{"formula": "orthorhombic Fe15Ge", "sg": "No. 65", "xc": "DFT (r2SCAN)", "maximum ρλ over the transport axes [×10⁻¹⁶ Ω m²]": 15.1, "current spin polarisation P [%]": 50}
{"formula": "rhombohedral SrAu6Ga", "sg": "No. 166", "xc": "DFT (r2SCAN)", "maximum ρλ over the transport axes [×10⁻¹⁶ Ω m²]": 91.1}